compound	space group	theory	result
BaInSb	Cm	r2SCAN+rVV10 shifted to the HSE06 gap	refractive index at 589 nm (along c) 3.49; refractive index at 589 nm (along b) 4.35; refractive index at 589 nm (perpendicular to the bc plane) 4.31
YNiGa3Ge	I4mm	r²SCAN	electrons per atom (filled shells, Y 4d) 2.3; band centre from the Fermi level (filled shells, Y 4d) -3.16 eV; electrons per atom (filled shells, Ni 3d) 8.9; band centre from the Fermi level (filled shells, Ni 3d) -2.62 eV; electrons per atom (filled shells, Ga 4s) 1.1; band centre from the Fermi level (filled shells, Ga 4s) -6.81 eV